DFT results

Q: What does DFT (r2SCAN) give for In2O3:I (Ia-3, [I] = 9.5×10²⁰ cm⁻³, 2.08% of O sites) (periodic array of neutral dopants, at the undoped r2SCAN lattice, no spin-orbit coupling) (remark: not checked against measurements)?
A: The rigid-band Fermi level above the CBM of the pristine host at the same electron density is 1.207 eV and the DOS at the Fermi level in the rigid-band approximation (undoped host, same electron density) is 1.6e+21 per eV per cm³.

Q: What does harmonic transition-state theory on optB88-vdW//rev-vdW-DF2 give for the reaction C2H2* → 2 CH* on Al/Co-terminated CoAl(110) precovered with 4.4 AlCl per nm² (0.91 nm² cell) (remark: the same calculation in rev-vdW-DF2 missed its lab check on clean surfaces' barriers; the barrier may be too high, as the path starts above the reactants' lowest state; any barrier to entering the layer is left out)?
A: The common logarithm of the reaction probability per surface collision from the gas phase at 300 °C, layer blocking not included is 0.0.

Task: estimate the r2SCAN+rVV10 result for P21/c-ZrO2 (clamped to the polar phase's (101) plane at -1% biaxial strain, in its own lowest orientation) (remark: not checked against measurements; the monoclinic phase is strongly distorted).
Answer: film energy relative to the polar orthorhombic phase (Pca2_1) film 56.7 meV per formula unit

Task: estimate the rev-vdW-DF2 result for IrCp(CO)2 adsorbed on Ir(211) precovered with 7.7 O per nm² (1.82 nm² cell) (remark: this method missed its lab check on clean surfaces; an adsorbed state may be short-lived).
Answer: ΔE_ads (negative for stable adsorption) -2.13 eV

Q: What does r2SCAN-D4//ωB97X-D3(BJ) give for gaseous TaO2 (name: tantalum dioxide) (remark: lacks much of the ion's spin-orbit lowering)?
A: The adiabatic electron affinity (AEA) is 1.92 eV.

Task: estimate the DFT (r2SCAN) result for interstitial H near the interface of SiO2 on Si0.5Ge0.5(001) strained to Si (4.0 Å into the Si0.5Ge0.5 from interface 2, bonded to 2 Si at charge +1, bonded to 1 Si at charge -1) (remark: one site in one model; its depth differs with its charge; the same calculation in HSE06 missed its lab check).
Answer: (+1/-1) charge transition level above the VBM of Si0.5Ge0.5 0.16 eV

Task: estimate the hybrid DFT (HSE06) result for a Ni_Cd center in zinc-blende CdTe (net spin 2 μB at charge 0 and 1 μB at charge -1).
Answer: (0/-) defect level above the top of the valence band 1.11 eV and (0/-) defect level below the bottom of the conduction band 0.40 eV
When CdTe (F-43m) is measured, the defect level below the conduction band is 0.92 eV (for Ni, deep acceptor, Cd site).

Q: What does DFT (r2SCAN) give for an ordered alloy with gallium at a site fraction x = 1/16 on the tungsten sublattice of W in Im-3m (neutral W15Ga cell of symmetry Pm-3m, in tension along [100], other stresses relaxed)?
A: The relative change in volume ΔV/V0 under 1% tensile strain is 0.4 %, the relative change in volume ΔV/V0 under 2.5% tensile strain is 1.0 %, the relative change in volume ΔV/V0 under 5% tensile strain is 2.1 %, the relative change in volume ΔV/V0 under 7.5% tensile strain is 2.9 %, the relative change in volume ΔV/V0 under 10% tensile strain is 3.5 % and the relative change in volume ΔV/V0 under 12.5% tensile strain is 4.0 %.